{"formula": "Ga-substituted Pbca ZrO2 (antipolar orthorhombic), Ga/(all cations) = 6.25%, compensating O vacancy site fraction = 1.56%", "case": "film constrained in plane to the (111) net of the polar phase, biaxially strained by +2%, own lowest-energy orientation, alloy modeled by one Zr30Ga2O63 SQS", "xc": "r²SCAN+rVV10", "mean Bader charge on Ga atoms [e]": 1.99, "mean Bader charge on Zr atoms [e]": 2.69, "mean Bader charge on O atoms [e]": -1.34}